DFT results

Formula; Space group; System; Functional; Remark; Result
rutile SnO2; -; oxygen monovacancy (V_O), defects of charge +2 at 1×10²⁰ cm⁻³, no scattering by free electrons or holes, mean over crystal directions; HSE06 (partly with r²SCAN force constants) + T-matrix and Boltzmann transport; "the same calculation in r2SCAN missed its lab check on dopants that give free carriers; the defect's scattering is probably a little low; a lower structure may have been missed; this charge state may not be the stable one"; "lattice contribution to the thermal conductivity at 200 K 50.6 W/m·K; lattice contribution to the thermal conductivity at 400 K 26.4 W/m·K; lattice contribution to the thermal conductivity at 600 K 17.9 W/m·K"
bare Ru(0001); -; "reaction HfCp(NMe2)3 → Hf(C5H5)(NMe2)2* + NMe2* (HfCp(NMe2)3 = (cyclopentadienyl)tris(dimethylamido)hafnium) at a full inhibitor layer of 3-hexyne (bound by hexyne → C6H9* + ½ H2; 3.2 per nm²), less one molecule per cell,, 1.57 nm² cell"; optB88-vdW//r²SCAN+rVV10; not checked against measurements; "apparent activation energy relative to the separated reactants 1.87 eV; activation energy from the adsorbed state 2.80 eV; inhibitor-induced shift in transition-state energy (inhibited minus uninhibited surface, each at its best site) 3.57 eV; final-state energy with products adsorbed, relative to reactants at infinite separation 0.89 eV"
CuAu-type InGaAs2; -; complex formed by a gallium vacancy and hydrogen in an interstitial position, chemically ordered alloy, most stable configuration at every charge state; DFT-r2SCAN; not checked against measurements; "(-1/-2) defect level above the top of the valence band 0.20 eV; ∂(ε(-1/-2) − E_VBM)/∂P -2 meV/GPa; pressure derivative of the (-1/-2) level depth below the conduction-band minimum 98 meV/GPa"
β-Si3N4(0001) with 6.0 OH and 6.0 NH per nm²; -; ordered monolayer of the silanetriol C11H26O3Si (O-H* + R-Si(OH)3 → O-Si(OH)2R* + H2O, R = undecyl), 2 molecules per nm², 1 per cell; r²SCAN+rVV10 on rev-vdW-DF2 geometries; "this kind of calculation missed its lab check; such changes were mostly too negative; the silanes aren't cross-linked"; coating-induced vacuum level shift without band bending -0.26 eV
anatase TiO2 with 1 Y for Ti and 1 interstitial H in 16 formula units; -; lowest arrangement found, stress-free, space group Pm, the ideal anatase cell's axes a ≤ b; DFT-PBEsol; "not checked against measurements; includes local shifts around the defects"; "average a-axis polar displacement of titanium atoms 0.000 angstrom; average polar displacement of Ti along b 0.004 angstrom; c component of the average Ti polar displacement 0.003 angstrom; ionic polarization P_ion (nominal charges) 0.7 μC/cm²"
gaseous Ru(chd)(CO)2⁻; -; doublet, anion of: dicarbonyl(1,3-cyclohexadiene)ruthenium; ωB97X-D3(BJ); -; "shortest centre–ligand Ru–C bond distance 1.859 angstrom; maximum Ru–C distance (central atom to ligand) 2.201 angstrom; angle subtended at Ru by two C atoms 97 deg; smallest C-Ru-chd angle 126 degrees; largest C-Ru-chd angle 128 degrees"
elementary step SiH2F2* → SiHF2* + H* on Si-terminated MoSi2(10-11) (hexagonal phase); -; -; rev-vdW-DF2; "not checked against measurements; the surface itself rearranges; a pose with a barely broken bond is lower"; surface reaction energy ΔE, each adsorbate in its own cell -0.77 eV
amorphous ternary oxide containing indium and gallium in a mole ratio of 1 to 1; -; O atom (bonded to 2 In and 2 Ga at 1.87 to 2.54 Å), melt-quench model no. 1, without defects; r²SCAN with semicore states; "such values missed their lab check; a learned potential made the glass"; ¹⁷O C_Q 3.82 MHz
tetragonal (P42/nmc) Hf0.5Zr0.5O2 with Ti on 6.25% of the cation sites; -; clamped to the polar phase's (001) plane at -3% biaxial strain, in its own lowest orientation, one quasi-random Hf15Zr15Ti2O64 cell; r²SCAN+rVV10; this method missed its lab check; film energy relative to the polar orthorhombic phase (Pca2_1) film 8.8 meV per formula unit
NH2- and H-passivated Si(100)-2×1 with one of each per dimer, lined up on opposite sides of the dimer row; -; reaction N-H* + GaMe3 → N-GaMe2* + CH4 (first ligand exchange), A_cell = 1.18 nm²; transition-state theory on r²SCAN+rVV10; this method missed its lab check on barriers; "common logarithm of the rate coefficient in s⁻¹ for reaction from the adsorbed state at T = 300 °C 4.0; common logarithm of the rate coefficient in s⁻¹ for reaction from the adsorbed state at T = 400 °C 5.5"
hydrogen interstitial defect in a-Ga-Zn-O, Ga/Zn = 5/1; -; simulation cell of 174 atoms, sample ID 2, Fermi level at the conduction band bottom, energies vs. ½H2; DD-PBE0; "a learned potential made the glass; not checked against measurements; includes a lasting rearrangement of the glass"; formation energy of a hydroxyl with two nearby trapped electrons at the most stable site in charge state -1 -0.67 eV
gas-phase reaction B(OtBu)3 + HF → BF(OtBu)2 + tBuOH; -; -; PBE0-D3(BJ); -; "magnitude of the imaginary frequency at the transition state 888 1/cm; F···H separation in the TS structure for the bond undergoing scission 1.225 angstrom; B···O separation in the TS structure for the bond undergoing scission 1.522 angstrom; r‡(O···H), forming 1.133 angstrom; r‡(B···F), forming 1.799 angstrom"
silicon–chlorine bond hydrolysis in SiH3-Cl by liquid water; -; microsolvated by 3 additional waters, in pure water, associative channel; ωB97M-V/C-PCM//B3LYP-D4; "this method missed its lab check; no saddle was found, so a constrained structure stands in for it"; activation free energy from the separated reactants to the first transition state (Si–O bond formation) at 25 °C 22.7 kJ/mol
α-As2Se3; -; copper substitutional on arsenic, 4e position, CN = 3 (Se), average neighbour distance 2.43 Å; r²SCAN+rVV10 with HSE06 band edges; "less sure for a partly filled d or f shell; may be too deep; this method missed its lab check"; "(+2/0) defect level above the top of the valence band 0.40 eV; (+2/0) defect level below the bottom of the conduction band 1.60 eV"
amorphous ternary oxide containing indium and zinc in a mole ratio of 1 to 3; -; "O atom (bonded to 3 In and 1 Zn; 3.19 Å from the defect) at an O vacancy (charge +2; the missing O was bonded to 2 In and 2 Zn; nearest metals In at 2.1 Å, Zn at 2.6 Å, Zn at 2.6 Å, In at 2.7 Å and Zn at 3.2 Å)"; LAK on r²SCAN geometries; "such values missed their lab check; a learned potential made the glass; includes a lasting rearrangement of the glass"; ¹⁷O C_Q 3.54 MHz
gas-phase dissociation Ga(NEt2)2⁺ → Ga(NEt2)⁺ + NEt2; -; -; ωB97M-V//ωB97X-D3(BJ); not checked against measurements; dissociation energy at 0 K 2.56 eV
amorphous Al2O3 with 7.2 OH per nm²; -; reaction O-H* + HfCp(OMe)3 → O-Hf(C5H5)(OMe)2* + MeOH (HfCp(OMe)3 = (cyclopentadienyl)trimethoxohafnium), 1.11 nm² cell, gas at 10 Pa; transition-state theory on r²SCAN+rVV10; "this method missed its lab check on sticking probabilities; a lower path may exist; one patch of a glass that a learned potential made; the slab has a lower form"; "log10(r_net / s⁻¹) per site at 150 °C, competing reactions neglected 4.1; log10(r_net / s⁻¹) per site at 250 °C, competing reactions neglected 4.1; log10(r_net / s⁻¹) per site at 350 °C, competing reactions neglected 4.1; log10(r_net / s⁻¹) per site at 450 °C, competing reactions neglected 4.0"
the reaction CH2C* → CHC* + H* on Cu(111); -; -; harmonic transition-state theory on r²SCAN+rVV10//rev-vdW-DF2; the same calculation in rev-vdW-DF2 missed its lab check on barriers; "decadic logarithm of the forward rate coefficient in s⁻¹ at 200 °C 3.4; decadic logarithm of the forward rate coefficient in s⁻¹ at 300 °C 5.0; decadic logarithm of the forward rate coefficient in s⁻¹ at 400 °C 6.2; log10 k_b (s⁻¹ per site, unit coverages) at 300 °C 5.2"
P21/c monoclinic HfO2 with 6.25% Al and 6.25% Sc cation-site substitution and 3.12% compensating O-site vacancies; -; zero stress, one Hf28Al2Sc2O62 special quasirandom structure (SQS); r²SCAN+rVV10; -; "ECN of Al 5.3; average bond distance of Al to its bonded neighbors 1.916 angstrom; ECN of Hf 6.5; average bond distance of Hf to its bonded neighbors 2.115 angstrom; ECN of Sc 6.6; average bond distance of Sc to its bonded neighbors 2.149 angstrom"
the reaction Ni(EtCp)* + O* → Ni* + cyclo[C(CH2CH3)(O)CHCHCHCH]* on Ni(111); -; -; optB88-vdW//rev-vdW-DF2; "the same calculation in rev-vdW-DF2 missed its lab check; close to its periodic image, so may depend on the cell's size; DFT didn't follow the whole path"; E_a relative to separately adsorbed reactants 2.04 eV
aqueous-phase reaction of H2O with Si(SiH3)F2-SiH3 (Si cluster model) that breaks the Si-Si bond; -; microsolvated by 3 additional waters, in pure water, associative channel; r²SCAN-D4/SMD//B3LYP-D4; this method missed its lab check; "Gibbs energy of activation at 25 °C taken as the largest increase from the reactants or any preceding minimum 71.2 kJ/mol; base-10 logarithm of the per-bond Eyring rate (s⁻¹) in neat water at 25 °C 0.3"
a-SiO2 with 4.1 OH/nm²; -; reaction O-H* + Si(OMe)4 → O-Si(OMe)3* + MeOH (first ligand exchange), in-plane supercell area 1.45 nm²; RPBE//r²SCAN+rVV10; "r2SCAN+rVV10 missed its lab check on barriers; a higher saddle may lie on the way; one patch of a glass that a learned potential made"; "activation barrier relative to the adsorbed state 1.46 eV; TS energy vs. separated reactants 1.33 eV; reverse barrier from the adsorbed products 1.20 eV"
O vacancy in a sandwich of monoclinic HfO2(010) between TiN(001) electrodes; -; N = 9.4×10¹³ cm⁻², m-HfO2 site coordinated to 3 Hf, 7.2 Å from the electrode's outermost plane at interface 2; DFT-HSE06; "one site in one model; not checked against measurements"; "formation energy with E_F at the electrode Fermi level, relative to O2 molecules 6.60 eV; electrode scavenging energy for this O, substituting an interior N that is pushed to or towards the interface, negative if favorable 6.97 eV; ΔE(O at this site + existing V_N in electrode → O on the N site), negative if downhill 2.59 eV; energy cost of taking O from this site to the nearer interface (negative = energy gain) 0.81 eV"
β-Ga2O3; C2/m; S on O's site, in its lowest form at each charge; DFT-r2SCAN; not checked against measurements; "relaxation volume ΔV_rel of the +2 charge state, Fermi energy at the valence band edge 10.5 Å3; relaxation volume for q = +2, E_F at the CBM 25.0 Å3; dE_f/dε_∥ ((001) biaxial strain, tension positive, charge state +2, E_F = E_VBM) -99 meV/%; strain derivative of the defect formation energy under uniaxial tension along [100], charge state +2, Fermi level at the VBM 38 meV/%"